DFT results

## Nb4W3, (0001) film, about 13 Å thick ({111} on the underlying cubic axes), with V for the outermost W
GGA-PBEsol results
density of states within about 0.2 eV of the Fermi energy: 0.898 states/eV per atom
spin polarisation of the electronic states near the Fermi level: 1.99 %
maximum local spin moment: 0.765 μ_B

## L21 GdPd₂In, (110) facet, thickness t = 7.1 Å
HISS results
density of states within about 0.2 eV of the Fermi energy: 0.469 states/eV per atom
spin polarisation of the electronic states near the Fermi level: -12.83 %
maximum local spin moment: 7.153 μ_B

## Ti2Ru3Ni2Al3 [P4mm], (110) surface, 4.3 Å film
HSE results
density of states within about 0.2 eV of the Fermi energy: 0.481 states/eV per atom

## Ti₄Nb₂Mo [#2]
r²SCAN results
density of states within about 0.2 eV of the Fermi energy: 1.228 states/eV per atom

## Sc₂SiTe [#166], (101̄0) facet, thickness t = 6.8 Å
r²SCAN results
density of states within about 0.2 eV of the Fermi energy: 0.767 states/eV per atom

## MgAuSb [F-43m], (110) surface, 9.1 Å film
r2SCAN+D3(BJ) results
density of states within about 0.2 eV of the Fermi energy: 0.137 states/eV per atom

## La6RuTe5 [C2/m], (100) surface, 11.0 Å film
GGA-PBEsol results
density of states within about 0.2 eV of the Fermi energy: 0.892 states/eV per atom

## TaPtS2Se2 [Cm], sheet, 1 layer
BEEF-vdW results
density of states within about 0.2 eV of the Fermi energy: 0.698 states/eV per atom